Crystal	Space group	System	Theory	Remark	Result
AlAgY	#189	-	DFT-PBEsol	-	atomic volume 21 A^3/atom
Zn5PtLa6	#12	neutral Zn monovacancy (next to 8 La, 2 Pt and 4 Zn), 36-atom cell, from the pure elements	DFT-PBEsol	-	formation energy 0.9 eV
USbS	#129	-	OFR2	-	magnetization M 0.9 μB/atom
MoTa7 (100) surface	#139	11.5 Å film	TM	doubtful: it includes the strain energy of another functional's geometry	surface energy γ 2.9 J/m^2
Cu2Mg2Ca3As4	#164	substitutional Ag impurity at the Cu site, 1 in 6	DFT-HSE06	-	calculated widest DOS gap near the Fermi level E_F 0.905 eV; calculated energy of the lowest unoccupied state relative to the highest occupied state 0.905 eV
Pd4PtRh (001) surface	#12	12.6 Å film	DFT-HSE06	doubtful: it includes the strain energy of another functional's geometry	surface energy γ 2.0 J/m^2
W2Nb	#227	substitutional Na impurity at the Nb site, 1 in 8	PET-OMat-S (machine-learned potential)	-	substitutional energy 2.7 eV
chalcopyrite CuBSe2	-	substitutional Cl impurity at the Se site, 1 in 16	DFT-r2SCAN	-	substitutional energy 0.9 eV
ZrSn2S5Se	Cm	-	rVV10	-	min. optical phonon freq. at Γ (imag. as negative) 38.22 cm^-1
Sn2AuPdNi8	#2	-	AM05	doubtful: it includes the strain energy of another functional's geometry	ΔH_mix relative to Ni4AuSn (C2/m) and Ni4PdSn (C2/m) 1.519 meV per atom
CdMgS2	#156	substitutional Mn impurity at the Cd site (site 2 of 3), 1 in 9	DFT-r2SCAN	-	cell spin magnetic moment 5 Bohr magnetons; largest local spin magnetic moment μ_spin 4.365 Bohr magnetons
Zn3HgCdTe5	#1	neutral Zn monovacancy (site 1 of 3), 30-atom cell	DFT-HSE06	doubtful: the run may have ended in a false, metastable or unconverged electronic or spin state	calculated widest DOS gap near the Fermi level E_F 1.395 eV; calculated energy of the lowest unoccupied state relative to the highest occupied state 0.000 eV
B2 RuAl	Pm-3m	Sn substituting for Ru, 1 in 16	DFT-HSE06	-	DOS near E_F (about ±0.4 eV) 0.434 states/eV per atom
GaInScN3	#9	neutral Sc monovacancy, 36-atom cell	r²SCAN+rVV10	-	cell spin magnetic moment 3 Bohr magnetons; largest local spin magnetic moment μ_spin 0.671 Bohr magnetons
HgSnS2 (100) surface	#2	11.2 Å film	HISS	-	DOS near E_F (about ±0.2 eV) 0.226 states/eV per atom
BaPtIn2	Cmcm	(001) surface, 12.0 Å film	DFT-PBEsol	-	DOS near E_F (about ±0.2 eV) 0.583 states/eV per atom